First-principles data

With r2SCAN+rVV10, we obtain for Sn₂InCl₅(001) surface in I4/mcm (remark: may be polar) a surface energy per unit area of 0.42 J/m^2.
Calculations on KSiAs(101̄1) surface in P6₃mc with r2SCAN+rVV10 (remark: may be polar) yield a surface energy per unit area of 0.63 J/m^2.